Computed values

At the DFT-r2SCAN level, hexagonal Pt2Ta9S6 (platinum tantalum sulfide) (#189) shows a D(EF) with spin-orbit interaction of 0.37 per eV per atom and an atomisation energy per atom including spin-orbit effects of 6.48 eV atom⁻¹.
According to DFT-r2SCAN, parkerite-type Bi2Pd3Se2 has a D(EF) with spin-orbit interaction of 0.32 per eV per atom.
At the DFT-r2SCAN level, orthorhombic intermetallic Pd14PtBi (#38) shows a D(EF) with spin-orbit interaction of 1.43 per eV per atom.
According to DFT-r2SCAN, tetragonal BaSrIrO4 (barium strontium iridium oxide) (#107) has a D(EF) with spin-orbit interaction of 0.37 per eV per atom.
According to DFT-r2SCAN, Ti3WRu2 (P4/mmm) has a D(EF) with spin-orbit interaction of 0.53 per eV per atom and an atomisation energy per atom including spin-orbit effects of 6.15 eV atom⁻¹.
At the DFT-r2SCAN level, tetragonal intermetallic Ca5Pt2Bi (#140) shows a D(EF) with spin-orbit interaction of 0.61 per eV per atom.
At the DFT-r2SCAN level, hexagonal intermetallic ErAgSn (#186) shows a D(EF) with spin-orbit interaction of 0.12 per eV per atom.
At the DFT-r2SCAN level, Ag2Au7In2 (Immm) shows a D(EF) with spin-orbit interaction of 0.30 per eV per atom.
According to DFT-r2SCAN, Ba6Pt3Sb (P21/m) has a D(EF) with spin-orbit interaction of 0.51 per eV per atom.
According to r²SCAN+rVV10, orthorhombic intermetallic Ca3GaBi3 (#62) has a D(EF) with spin-orbit interaction of 0.08 per eV per atom.
At the DFT-r2SCAN level, orthorhombic intermetallic Hf3ZrNi2 (#63) shows a D(EF) with spin-orbit interaction of 0.70 per eV per atom and an atomisation energy per atom including spin-orbit effects of 5.79 eV atom⁻¹.
According to DFT-r2SCAN, tetragonal Mn2Ni9Sb (manganese nickel antimonide) (#123) has a D(EF) with spin-orbit interaction of 0.54 per eV per atom.
At the DFT-r2SCAN level, Pt6Ag5 (C2/m) shows a D(EF) with spin-orbit interaction of 0.62 per eV per atom.
At the DFT-r2SCAN level, tetragonal intermetallic Sr2Au3Ga4Sn (#115) shows a D(EF) with spin-orbit interaction of 0.36 per eV per atom.
At the DFT-r2SCAN level, ScPtZn4 (P6/mmm) shows a D(EF) with spin-orbit interaction of 0.39 per eV per atom and an atomisation energy per atom including spin-orbit effects of 3.00 eV atom⁻¹.
At the DFT-r2SCAN level, monoclinic intermetallic Sr2PdAu2 (#12) shows a D(EF) with spin-orbit interaction of 0.34 per eV per atom.
According to DFT-r2SCAN, tetragonal Ca2Pd2Pt2P3 (calcium palladium platinum phosphide) (#119) has a D(EF) with spin-orbit interaction of 0.35 per eV per atom.
At the DFT-r2SCAN level, monoclinic intermetallic Ca3Au4Al2 (#12) shows a D(EF) with spin-orbit interaction of 0.49 per eV per atom.
According to DFT-r2SCAN, Zr3Au4Zn2 (C2/m) has a D(EF) with spin-orbit interaction of 0.34 per eV per atom.
According to DFT-r2SCAN, rhombohedral intermetallic YHf2Zn9 (#166) has a D(EF) with spin-orbit interaction of 0.46 per eV per atom and an atomisation energy per atom including spin-orbit effects of 2.77 eV atom⁻¹.
At the r²SCAN+rVV10 level, rhombohedral Ag6BiCl12 (silver bismuth chloride) (#148) shows a D(EF) with spin-orbit interaction of 0.61 per eV per atom.
According to DFT-r2SCAN, tetragonal intermetallic Ag4AuGa4 (#139) has a D(EF) with spin-orbit interaction of 0.31 per eV per atom.
According to DFT-r2SCAN, tetragonal intermetallic TaVRu (#107) has a D(EF) with spin-orbit interaction of 0.63 per eV per atom and an atomisation energy per atom including spin-orbit effects of 6.42 eV atom⁻¹.
At the r²SCAN+rVV10 level, monoclinic O2S2Sb3 (#12) shows a D(EF) with spin-orbit interaction of 0.26 per eV per atom.
According to DFT-r2SCAN, monoclinic intermetallic FeIr (#12) has a D(EF) with spin-orbit interaction of 0.74 per eV per atom and an atomisation energy per atom including spin-orbit effects of 5.62 eV atom⁻¹.
According to DFT-r2SCAN, monoclinic intermetallic Ir2Zn (#12) has a D(EF) with spin-orbit interaction of 0.80 per eV per atom and an atomisation energy per atom including spin-orbit effects of 4.85 eV atom⁻¹.
According to DFT-r2SCAN, Mg2HfPt3 (P-3m1) has a D(EF) with spin-orbit interaction of 0.43 per eV per atom and an atomisation energy per atom including spin-orbit effects of 5.11 eV atom⁻¹.
According to DFT-r2SCAN, orthorhombic intermetallic Ta13Mo3 (#38) has a D(EF) with spin-orbit interaction of 1.11 per eV per atom.
At the DFT-r2SCAN level, tetragonal Li2YbTaF8 (lithium ytterbium tantalum fluoride) (#82) shows a D(EF) with spin-orbit interaction of 0.71 per eV per atom.
At the DFT-r2SCAN level, tetragonal GeNi5Sb (#123) shows a D(EF) with spin-orbit interaction of 0.55 per eV per atom.
At the DFT-r2SCAN level, orthorhombic intermetallic La4Ni3Au (#25) shows a D(EF) with spin-orbit interaction of 0.79 per eV per atom.
At the DFT-r2SCAN level, orthorhombic intermetallic Hf2ZrSn (#63) shows a D(EF) with spin-orbit interaction of 0.50 per eV per atom.